Sr4Ni5Pd3Sn2Ge6 (Fmm2); MACE-MPA-0 (machine-learned potential); lowest optical phonon at the zone centre (negative if imaginary): 51.53 cm⁻¹
SnSi3C2Ge2 (Cm); PET-OMat-S (machine-learned potential) (remark: without LO-TO splitting); highest zone-center phonon frequency: 751 cm-1